Simulation summary

Q: What does r2SCAN give for U2N3 (uranium nitride) (space group Ia-3)?
A: The net spin moment (with spin-orbit coupling) is 2.75 μB per formula unit.

Q: What does r2SCAN give for Cs2SbF8 (space group C2/m)?
A: The net spin moment (with spin-orbit coupling) is 1.00 μB per formula unit.

Q: What does r2SCAN give for intermetallic Fe5Sn (space group P-3m1)?
A: The net spin moment (with spin-orbit coupling) is 13.04 μB per formula unit.

Q: What does r²SCAN+U give for TiSn2V3(PO4)6 (space group P1)?
A: The net spin moment (with spin-orbit coupling) is 5.00 μB per formula unit.